a-InGaZnO4 (cooling rate 270 K/ps), O atom (neighbours Zn at 1.96 Å (which has 4 O), Zn at 2.04 Å (4 O), In at 2.14 Å (5 O), In at 2.31 Å (4 O); 5.13 Å from the defect) at an O vacancy holding one H (charge 0; as H on metal; the missing O was bonded to 2 In and 1 Ga; nearest metals Ga at 1.7 Å, In at 2.3 Å, In at 3.3 Å, Ga at 3.5 Å and Zn at 3.7 Å)
functional: r²SCAN
remark: a learned potential made the glass; this form is never the stable one in HSE06
net s spin on the atom (in its PAW sphere): 0.009 electrons
net p spin on the atom (in its PAW sphere): 0.067 electrons

SiClF3 on Co/Si-terminated CoSi(100)
functional: RPBE//rev-vdW-DF2
remark: the same calculation in rev-vdW-DF2 missed its lab check
adsorption energy (negative if bound): 0.21 eV
formation energy (against HF(g), SiH4(g), HCl(g) and H2(g)): -3.95 eV

2H-WS2 (P63/mmc) with Ta on 12.5% of the W sites (2.3×10²¹ cm⁻³), bulk layered crystal, periodic array of neutral dopants, at the undoped r2SCAN+rVV10 lattice, no spin-orbit coupling
functional: LAK on r2SCAN+rVV10 geometries
remark: the same calculation in HSE06 missed its lab check
calculated change in the band gap on doping (between the host-like band edges): -0.146 eV

tetragonal Ir5Sn7 (I4mm), r2SCAN structure
functional: PBEsol
ballistic conductance per area (across the (001) plane): 0.255 ×10¹⁵ S/m²
ballistic conductance per area (across the (100) plane): 0.284 ×10¹⁵ S/m²
ballistic conductance per area (across the (110) plane): 0.292 ×10¹⁵ S/m²
ballistic conductance per area (across the (101) plane): 0.277 ×10¹⁵ S/m²
ballistic conductance per area (across the (111) plane): 0.284 ×10¹⁵ S/m²

reaction Sc(Me-amd)3(g) + 3 [Al(CH3)2Cl]2(g) → Al3Sc(s) + 3 Al(CH3)Cl2(g) + 3 CH3CHNCH3(g) + 9/2 C2H4(g) + 3 HCN(g) + 6 H2(g), Me-amd: N,N'-dimethylacetamidinate
functional: ωB97M-V with measured sublimation enthalpies and rev-vdW-DF2's formation energy of the solid
remark: this method missed its lab check
reaction enthalpy at 298 K: 16.54 eV

amorphous In-Ga-Zn-O (In:Ga:Zn = 4:1:1), Zn atom (bonded to 4 O; 3.97 Å from the defect) at interstitial H (charge -1; as H on metal; nearest metals Zn at 1.6 Å, In at 1.8 Å, In at 3.0 Å, Ga at 3.2 Å and In at 3.2 Å)
functional: LAK on r2SCAN geometries
remark: such values missed their lab check; a learned potential made the glass; usually not the lowest form at this charge
quadrupole coupling C_Q of ⁶⁷Zn: -16.1 MHz

α-quartz silicon dioxide, C(i) defect, charge -1, spin 1/2, about C1 symmetry, nucleus: O with 2 Si at 1.60 to 1.63 Å, 2.83 Å from the atom with the most spin
functional: HSE06
isotropic ¹⁷O hyperfine coupling a: -10.8 MHz
axial ¹⁷O hyperfine coupling b (A∥ = a + 2b): -1.95 MHz
quadrupole coupling eQVzz/h of ¹⁷O: -5.01 MHz
field-gradient asymmetry η: 0.28
net spin on the atom (in its Voronoi cell): 0.014 electrons
net s spin on the atom (in its PAW sphere): 0.001 electrons

initially bare NiSi(010) surface (Pnma, shortest axis b) at an adsorbed F coverage of 3.5 nm⁻², 1.13 nm² cell
functional: r2SCAN+rVV10
remark: from a provisional projection; the starting surface has a lower form
mean ICOHP of the intact back bonds to Ni, Si before the modification (surface Si bonded to 1 F of the added atoms): -2.53 eV
mean ICOHP of the intact back bonds to Ni, Si after the modification (surface Si bonded to 1 F of the added atoms): -2.45 eV

an isolated pair of neutral He and Co atoms, lowest electronic state found, head-on collision, by centre-of-mass energy
functional: scalar-relativistic ωB97M-V
remark: not checked against measurements
distance of closest approach (at 1000 eV): 0.2203 Å
distance of closest approach (at 3000 eV): 0.1198 Å

the gas-phase reaction Ru(dmp)3 → Ru(dmp)2 + dmp, dmp: 3-dimethylaminopropyl
functional: r2SCAN-D4//PBE0-D3(BJ)
remark: not checked against measurements
bond dissociation enthalpy at 298 K: 180.8 kJ/mol

Si0.5Ge0.5(100) with coadsorbed OH (on every dimer Si) and H (on every dimer Ge) in an alternating-side pattern along the row, etch step (*Ge)(*GeH)(*Si)Si(OH) + H2O(g) → (*GeH)(*Si)Si(OH)2 + *GeH (H2O breaking the Si-Ge back bond), at the Si that starts bonded to O at 1.66, Si at 2.36, Ge at 2.39 and Ge at 2.47 Å, whose 2.39 Å bond breaks, 1.22 nm² cell
functional: r2SCAN+rVV10
remark: one random arrangement of the alloy
Si-O distance at the transition state (a bond that the reaction forms): 1.84 Å
Ge-H distance at the transition state (a bond that the reaction forms): 2.11 Å
O-H distance at the transition state (a bond that the reaction breaks): 1.03 Å
Si-Ge distance at the transition state (a bond that the reaction breaks): 3.13 Å

a regular Zn-O bond near the interface of amorphous HfO2 on amorphous InGaZn4O7, 0.2 Å into the amorphous HfO2 from interface 1, total charge 0, reaction: Zn-O + H2 → Zn-H + H-O
functional: HISS + transition-state theory with a kT/h prefactor
remark: one path at one site in one model; an end point may not be fully relaxed; the reactants have a lower arrangement; not checked against measurements
log10 of the zero-point-corrected forward rate per second (at 125 °C): 10.6
log10 of the zero-point-corrected forward rate per second (at 400 °C): 11.8

Σ51 (1 1 10)[1-10] symmetric tilt grain boundary in bcc Mo
functional: r²SCAN
remark: this method missed its lab check
grain boundary energy: 1.812 J/m²
excess volume per area: 0.17 Å

OH-terminated amorphous HfO2 (6.7 OH nm⁻²), O atom (in C5H9O2; bonded to C, and to Hf of the surface; one of 2 alike) of reacted tBuCOOH (split into C5H9O2 (on Hf) and H (on O)), coverage 0.84 per nm²
functional: PBEsol ΔSCF on r2SCAN+rVV10 geometries
remark: not checked against measurements; one small patch, and a learned potential made the glass; other products may be lower
core-level O 1s binding-energy shift (relative to O bonded to C in gaseous tBuCOOH): -1.67 eV

clean tungsten (110) surface, reaction MoOF4 → MoOF3* + F*, 1.13 nm² cell
functional: rev-vdW-DF2//r2SCAN+rVV10
remark: not checked against measurements; other bonds change too
reaction energy (from the separated reactants to the adsorbed products): -4.23 eV

oxidation of the silicon–hydrogen bond of SiF3-H with H2O2 in aqueous medium, 3 further explicit waters, etchant at 1 mol/L, multistep oxidation
functional: PBE0-D3(BJ)/SMD//B3LYP-D4
remark: this method missed its lab check; the change with temperature is unreliable
log10 of the Eyring rate per bond in s⁻¹ (80 °C, 1 mol/L of etchant): 2.7

β-silicon nitride, Si(N) defect, on the N site with 3 Si neighbours at a mean 1.74 Å, net spin 1 μB at charge 0 and 0 μB at charge -1, in a metastable form at charge 0
functional: HISS
remark: one charge is never the lowest (negative U); this method missed its lab check
transition level above valence band (0/-1): 3.19 eV
transition level below conduction band (0/-1): 3.43 eV

interstitial H at the coincidence interface of C54 TiSi2(001) with Si-terminated 3C-SiC(111), one solute atom per 0.59 nm², matched at 3:7 surface cells, rotated by 10.7°, SiC strained by 1.6% and 1%, with a the shortest axis and c the longest
functional: r²SCAN
remark: not checked against measurements; an idealized interface, with no sites tried inside the SiC
free-surface segregation energy from an interstitial site in bulk TiSi2 (negative if bound) (solute on the TiSi2 fracture surface): -0.78 eV

CO/Rh(211), 1.07 nm² cell
functional: RPBE//rev-vdW-DF2
mean adsorption energy per adsorbate (negative if bound) (0.9 per nm²): -1.75 eV
mean adsorption energy per adsorbate (negative if bound) (5.6 per nm²): -1.68 eV
mean adsorption energy per adsorbate (negative if bound) (7.5 per nm²): -1.60 eV
mean adsorption energy per adsorbate (negative if bound) (9.4 per nm²): -1.49 eV
mean adsorption energy per adsorbate (negative if bound) (11.2 per nm²): -1.34 eV
mean adsorption energy per adsorbate (negative if bound) (13.1 per nm²): -1.12 eV

tetragonal TiAl (titanium aluminide) (P4/mmm), glide on (111) with slip vector 1/6[11-2], under 2% compressive biaxial strain in the plane
functional: RPBE on r2SCAN geometries
remark: not checked against measurements
unstable stacking fault energy (relaxed only along the normal): 294 mJ/m²
fault energy after the whole slip (relaxed only along the normal): 191 mJ/m²

clean (110) surface of GaAs, surface As atom (bonded to 3 Ga, and to Zn of the adsorbate; 0.2 Å below the adsorbate-free surface's top heavy atom) beside reacted ZnEt2 (split into C2H5Zn (on As) and C2H5 (on Ga)), coverage 0.74 per nm²
functional: r2SCAN ΔSCF on r2SCAN+rVV10 geometries
remark: its lab check passed, but had no case like this; its calibration, in a metal, may not carry over; other products may be lower
core-level As 3d5/2 binding energy (from the vacuum level of the adsorbate-free surface, calibrated to one measured line): 45.78 eV

gas-phase negative ion formation via e⁻ + GaClBr → GaCl + Br⁻
functional: CCSD(T)//ωB97X-D3(BJ)
remark: not checked against measurements
thermochemical threshold energy at 0 K: -1.85 eV

gas-phase reaction SbMe3 + NH3 → SbMe2(NH2) + CH4
functional: ωB97M(2)//PBE0-D3(BJ)
remark: not checked against measurements
reaction enthalpy at 298 K: -17.5 kJ/mol

amorphous SiO2 with one OH group to six Si (modelled as Si36O75H6), reaction Si-O + HF → Si-F + H-O of one molecule with one Si-O bond, at one 1.62 Å bond picked as typical, with the attacked Si bonded to 4 O, and the leaving O to 2 Si at an angle of 131° to the bond, at the transition state
functional: r2SCAN+rVV10
remark: the glass is a bond-switching model; the attacked bond doesn't fully break
imaginary wavenumber with the rest of the glass held still: 416 cm-1
distance from the attacked Si to the leaving O: 1.74 Å
distance from the attacked Si to the molecule's F: 2.01 Å
distance from the molecule's F to the transferred H: 1.30 Å
distance from the leaving O to the transferred H: 1.11 Å